Computed values

Q: What does r2SCAN on r2SCAN+rVV10 geometries give for a surface Mo atom (bonded to 10 Mo, and to 2 C of the adsorbate; 0.1 Å above the adsorbate-free surface's top heavy atom; one of 3 alike) beside the adsorbed product of the step RuCp2 → Ru(C5H5)* + C5H5* on clean Mo(110) (θ = 0.89 nm⁻²) (remark: the product may have lower forms)?
A: The Bader charge on Mo in the ground state is 0.18 e, the final-state partial charge on Mo from Bader analysis, including the charge of the core hole is -0.26 e and the spread of the Mo 3d5/2 initial-state shifts across like atoms (highest minus lowest) is 0.21 eV.